We ran DFT (r2SCAN) on orthorhombic TaNiSi (#62) and found that its formation enthalpy is -0.7 eV/atom.

When monoclinic NiCoFe2Se8 (#10) is calculated with r²SCAN+rVV10, the largest atom-resolved magnetic moment is 1.24 μB, the μ_0M is 0.17 T, the unsigned degree of spin polarisation at E_F is 99 % and the min(E_non-FM) − E_FM is 7 meV per magnetic atom.